Within r²SCAN+U+rVV10, the (110) surface of brannerite-type CuV2O6 in C2/m is found to have a surface energy of 0.9 J/m2.